Calculated properties

Within r2SCAN, Ag4SrZn2 [I4/mmm, tetragonal] is found to have a minimum Zn–Zn interatomic distance of 2.67 Å, a minimum Ag–Ag interatomic distance of 2.77 Å and a shortest Sr–Ag bond length of 3.06 Å.
AuCl6F2 [P-1, triclinic] was studied in r²SCAN+rVV10, where its atomic volume equals 22.2 Å³/atom.
Pt3Zn7 [C2/m, monoclinic] was studied in r2SCAN, where its shear modulus equals 43.2 GPa, its Young's modulus (Y) equals 118 GPa, its ν equals 0.37, its calculated density equals 12.3 g/cm³, its modulus of hydrostatic compression equals 151 GPa and its universal anisotropy index A^U equals 1.5.
Within HSE06, Ba2Cl6Cr [P21/c, monoclinic] is found to have a theoretical band gap of 3.44 eV.
GaLa12Ni6 [Im-3, cubic] was studied in r2SCAN, where its CIELAB lightness equals 80, its CIELAB a* equals 0.00, its b* equals 4 and its CIE 1976 a,b chroma equals 4.
Al2Pr5Ru3 [I213, cubic] was studied in r2SCAN, where its unscreened plasma energy of the conduction electrons equals 1.92 eV, its first (lowest) plasmon energy equals 13.06 eV, its percentage of solar radiation absorbed by an opaque slab equals 43 %, its luminous transmittance of a 10 nm thick film equals 16 % and its average imaginary part of the interband relative permittivity (800–2500 nm) equals 34.
Pt3GaO8 [R-3m] was studied in r²SCAN+rVV10, where its compression modulus equals 87 GPa.
mu-Co6Nb7 was studied in r2SCAN, where its Nb 4d orbital occupancy per atom equals 4.3, its normalized first moment of the occupied Nb 4d projected density of states about EF equals -2.31 eV, its Co 3d orbital occupancy per atom equals 7.8 and its normalized first moment of the occupied Co 3d projected density of states about EF equals -2.31 eV.